Calculations on MoVS3Te (P3m1) with SCAN+rVV10 yield a calculated VBM–CBM gap of 0.00 eV. Calculations on vanadium tungsten molybdenum silicide (VW2MoSi8) (Pmmm) with PBEsol yield a calculated VBM–CBM gap of 0.00 eV. Calculations on WNbGe2Si2 (C2/m) with HISS yield a calculated VBM–CBM gap of 0.00 eV. Calculations on Si3GeSn2 (I-4m2) (+1% (001) biaxial strain) with r2SCAN+SOC yield a calculated VBM–CBM gap of 0.32 eV. With PBEsol, we obtain for Ag2Al2S3Te (C2) a calculated VBM–CBM gap of 1.44 eV. With DSH, we obtain for zinc-blende BeSe (sheared by +1.12% between the [001] and [110] axes) a calculated VBM–CBM gap of 3.92 eV. In the lab, unstrained BeSe (F-43m) shows a band gap of 4.2 eV. With HSE06+D3(BJ), we obtain for WTiS3Se (P3m1) a calculated VBM–CBM gap of 0.00 eV. Calculations on Rb3YCl6 (R-3) with r2SCAN+D3(BJ)-ATM yield a calculated VBM–CBM gap of 5.82 eV. Calculations on ordered Bi2Se0.5Te2.5 (C2/m) with HISS yield a calculated VBM–CBM gap of 0.28 eV. Calculations on nickel germanide (Ni2Ge) (P63/mmc) (+2% (0001) biaxial strain) with HSE06 yield a calculated VBM–CBM gap of 0.00 eV. Calculations on SnSiGe2 (Pm) with PBEsol+SOC yield a calculated VBM–CBM gap of 0.00 eV. Calculations on In2Zn2NiPdZr2 (P-4m2) with LDA yield a calculated VBM–CBM gap of 0.00 eV. With HISS+SOC, we obtain for Ni6SnPb intermetallic (Cmmm) a calculated VBM–CBM gap of 0.00 eV. With rVV10, we obtain for ZrSHBr (Cm) a calculated VBM–CBM gap of 1.93 eV. With CAM-B3LYP, we obtain for TiHf4S6Se4 (P3m1) (ε_[1-100] = -1%, uniaxial) a calculated VBM–CBM gap of 3.38 eV. Calculations on AlAsSiS (P3m1) with DD-RSH-CAM yield a calculated VBM–CBM gap of 2.18 eV.